Compound  System  Functional  Remark  Result
2 Fe atoms clustered on an α-cristobalite SiO2(101) surface having 4.9 single surface hydroxyls (one OH per Si) per nm²  lowest-lying isomer found, unreacted with the support  HSE06+D3(BJ)//r2SCAN+rVV10  the same calculation in r2SCAN+rVV10 missed its lab check; rests on an intact structure that is metastable against reacting with the surface  binding energy per atom against isolated adatoms (positive if bound) 0.23 eV; energy to detach one atom as an isolated adatom 0.47 eV; binding energy per atom against free atoms (positive if bound) 0.81 eV
a 2-atom Zn cluster on bare InP(110)  lowest form found, unreacted with the surface  HSE06+D3(BJ)//r2SCAN+rVV10  the same calculation in r2SCAN+rVV10 missed its lab check; the intact adatom is only metastable  binding energy per atom against isolated adatoms (positive if bound) -0.07 eV; energy to detach one atom as an isolated adatom -0.15 eV
a 2-atom Zn cluster on Cu(100)  lowest form found, unreacted with the surface  RPBE  the same calculation in r2SCAN+rVV10 missed its lab check  binding energy per atom against isolated adatoms (positive if bound) 0.04 eV; energy to detach one atom as an isolated adatom 0.08 eV; energy per atom relative to the bulk metal -0.14 eV; binding energy per atom against free atoms (positive if bound) 0.88 eV
Bi 3-mer on clean Ge(100) reconstructed p(2×2) with buckled dimers  lowest-lying isomer found, unreacted with the support  r2SCAN+rVV10  this method missed its lab check; may include a change of the surface itself  binding energy per atom against isolated adatoms (positive if bound) 0.43 eV; energy to detach one atom as an isolated adatom -0.01 eV; binding energy per atom against free atoms (positive if bound) 2.78 eV
a 3-atom Re cluster on Ti(0001)  lowest form found, unreacted with the surface  r2SCAN+rVV10  this method missed its lab check; the slab's magnetism may be an artefact  binding energy per atom against isolated adatoms (positive if bound) 0.36 eV; energy to detach one atom as an isolated adatom 0.64 eV; energy per atom relative to the bulk metal 1.39 eV; binding energy per atom against free atoms (positive if bound) 6.57 eV
TiC(100)-supported Mn_4 cluster (bare support)  lowest-lying isomer found, unreacted with the support  RPBE  the same calculation in r2SCAN+rVV10 missed its lab check  binding energy per atom against isolated adatoms (positive if bound) 0.87 eV; energy to detach one atom as an isolated adatom 1.48 eV; binding energy per atom against free atoms (positive if bound) 2.40 eV; energy to split into adsorbed clusters of 2 and 2 atoms 1.59 eV
Sn5 cluster on Pt(111)  lowest-lying isomer found, unreacted with the support  PBEsol  the same calculation in r2SCAN+rVV10 missed its lab check  binding energy per atom against isolated adatoms (positive if bound) -0.27 eV; energy to detach one atom as an isolated adatom -0.42 eV; energy to split into adsorbed clusters of 3 and 2 atoms -0.60 eV
a 2-atom Co cluster on Si(100)-(2×1), with one Cl on each dimer atom  lowest form found, including any reaction with the surface  PBEsol  the same calculation in r2SCAN+rVV10 missed its lab check; an atom lies within the surface; the lowest form lies wholly beneath the top layer; it reacts with the surface, and a lower structure may well be missing  binding energy per atom against isolated adatoms (positive if bound) 0.06 eV; energy per atom relative to the bulk metal 0.68 eV; binding energy per atom against free atoms (positive if bound) 5.14 eV